First-principles data

HfGeO₄ (space group I4₁/amd, No. 141) | HSE06 hybrid DFT | total magnetic moment per atom 0.0 Bohr magnetons per atom
Tl₂F₃ (space group C2/m, No. 12) | r2SCAN meta-GGA | total magnetic moment per atom 0.0 Bohr magnetons per atom
Sb4SiSe7 (space group P-3m1) | HSE06+D3 | total magnetic moment per atom 0.0 Bohr magnetons per atom
B1 ThAs | DFT-LDA | total magnetic moment per atom 0.0 Bohr magnetons per atom
CaIr2B2 (space group Fddd) | r2SCAN meta-GGA | total magnetic moment per atom 0.0 Bohr magnetons per atom
Li₂Ge₂O₅ (space group Ccc2, No. 37) | r2SCAN meta-GGA | total magnetic moment per atom 0.0 Bohr magnetons per atom
Ca₂GdO₃ (space group P3̄m1, No. 164) | r2SCAN+rVV10 | total magnetic moment per atom 0.0 Bohr magnetons per atom
ordered Mg₀.₅Zn₀.₅S (space group P4̄m2, No. 115) | r2SCANh | total magnetic moment per atom 0.0 Bohr magnetons per atom
Ti₃AuO (space group Pm3̄m, No. 221) | r2SCAN meta-GGA | total magnetic moment per atom 0.4 Bohr magnetons per atom
AcAu3Ge (space group I4mm) | r2SCAN meta-GGA | total magnetic moment per atom 0.0 Bohr magnetons per atom
SnSe₂ (space group P2₁/c, No. 14) | r2SCAN+rVV10 | total magnetic moment per atom 0.0 Bohr magnetons per atom
Y₅SbTe₄ (space group I4/m, No. 87) | GGA-PBEsol | total magnetic moment per atom 0.0 Bohr magnetons per atom
Mg₂ZrO₄ (space group Imma, No. 74) | r2SCAN meta-GGA | total magnetic moment per atom 0.0 Bohr magnetons per atom
YAgIn₂ (space group I4/mmm, No. 139) | r2SCAN+rVV10 | total magnetic moment per atom 0.0 Bohr magnetons per atom
Gd2InGe2 (space group P4/mbm) | r2SCAN meta-GGA | total magnetic moment per atom 0.0 Bohr magnetons per atom
Na₂SnO₂ (space group P1̄, No. 2) | r2SCAN+rVV10 | total magnetic moment per atom 0.0 Bohr magnetons per atom